silicon carbodiimide nitride (Si₂CN₄) in Aea2, substitutional tin impurity at the carbon site (SnC) by DD-RSH-CAM (remark: this charge state isn't settled) => r_min(Sn–N), charge state q = 0 1.83 Å, magnitude of the Sn displacement from its lattice site for defect charge 0 0.45 Å, r_min(Sn–N), charge state q = -1 1.91 Å, magnitude of the Sn displacement from its lattice site for defect charge -1 0.81 Å, r_min(Sn–N), charge state q = -2 1.96 Å, magnitude of the Sn displacement from its lattice site for defect charge -2 1.42 Å